{"formula": "caesium tellurate (Cs2TeO4)", "sg": "Pnma, orthorhombic", "xc": "r2SCANh", "volume [Å³ per atom]": 23.8}
{"formula": "A15 Ti3Pt", "xc": "G0W0 from r2SCAN", "lifetime of electrons at 2 eV by G0W0 [fs]": 3.83, "inelastic mean free path of electrons at 2 eV by G0W0 [nm]": 1.0, "inelastic mean free path of electrons at 5 eV by G0W0 [nm]": 0.4, "lifetime of holes at 2 eV by G0W0 [fs]": 2.4, "inelastic mean free path of holes at 2 eV by G0W0 [nm]": 0.8}
{"formula": "CrCoGe", "sg": "P63/mmc", "xc": "time-dependent r2SCAN", "main peak of electron energy loss by TDDFT [eV]": 21.7}
{"formula": "Hg2ZnS3", "sg": "Cc, monoclinic", "case": "bands: hse06, direction: fastest, kelvin: 300, field: 100, length: 50", "xc": "ensemble Monte Carlo (on r2SCAN's valleys corrected by HSE06)", "maximum drift velocity of electrons [10⁷ cm/s]": 2.14, "field at which electrons reach 90% of their maximum velocity [kV/cm]": 25, "mean velocity of electrons over their first 50 nm at 100 kV/cm [10⁷ cm/s]": 3.57, "electron mobility along the field by Monte Carlo [cm²/(V s)]": 930}
{"formula": "Ca5Ga6O14", "sg": "Cmc2_1, orthorhombic", "xc": "DFT-HSE06", "theoretical band gap [eV]": 4.90}
{"formula": "Ba3Ti3O8", "sg": "C2/m", "xc": "DFT-HSE06", "theoretical least direct gap [eV]": 0.93, "density [g/cm³]": 5.78, "energy above competing phases [meV/atom]": 29}
{"formula": "MgV13O18", "sg": "P1, triclinic", "case": "gap: own, wavelength: 227, thickness: 500", "xc": "r2SCAN+U with independent particles and r2SCAN+U's gap", "spread of the onset of absorption between polarisations [eV]": 0.03, "absorption coefficient at 227 nm [per μm]": 26.67, "limiting solar efficiency of a film 500 nm thick [%]": 23.6, "electronic permittivity by independent particles": 8.75}
{"formula": "Sr2CoN2", "sg": "I4/mmm, tetragonal", "xc": "DFT-r2SCAN", "volume [Å³ per atom]": 18.6}
{"formula": "RuIr3", "sg": "I4/mmm, tetragonal", "xc": "DFT-r2SCAN", "root-mean-square Fermi velocity [10⁵ m/s]": 7.83, "plasma frequency along a [eV]": 9.91, "plasma frequency along b [eV]": 9.91, "plasma frequency along c [eV]": 9.71}
{"formula": "AgZnGaS3", "sg": "Cm, monoclinic", "case": "temperature: 300, grain: 20, mass of: S, mass: 127.6", "xc": "Boltzmann equation in the hybrid HSE06, with S's mass set to 127.6", "mean lattice thermal conductivity at 300 K by the Boltzmann equation in HSE06, with one element's mass changed [W/(m K)]": 3.11, "lattice thermal conductivity in its best direction at 300 K by the Boltzmann equation in HSE06, with one element's mass changed [W/(m K)]": 3.48, "lattice thermal conductivity in its worst direction at 300 K by the Boltzmann equation in HSE06, with one element's mass changed [W/(m K)]": 2.66, "ratio of the best direction's lattice thermal conductivity to the worst's at 300 K by the Boltzmann equation in HSE06, with one element's mass changed": 1.31, "mean lattice thermal conductivity with one isotope of each element at 300 K by the Boltzmann equation in HSE06, with one element's mass changed [W/(m K)]": 3.13, "mean width of the phonons, as a share of their frequency, at 300 K by the Boltzmann equation in HSE06, with one element's mass changed [%]": 2.59}
{"formula": "Sc2CO", "sg": "R-3m, rhombohedral", "xc": "DFT-r2SCAN", "volume [Å³ per atom]": 12.0}
{"formula": "rubidium azide (RbN3)", "sg": "P4/mmm, tetragonal", "case": "(110) surface", "xc": "DFT-r2SCAN", "surface energy [J/m²]": 0.15}